{"compound": "Sn3GaMg4Sr4", "space_group": "Pm, no. 6", "method": "r²SCAN", "avg. distance from Sn to its 9 NNs [angstrom]": 3.263, "avg. distance from Ga to its 9 NNs [angstrom]": 3.199}
{"compound": "K4Au4Se7S", "space_group": "Imm2", "method": "HSE", "ΔE_mix vs. P4/mbm KAuSe2 and P4/mbm KAuS2 [meV atom⁻¹]": 2.220}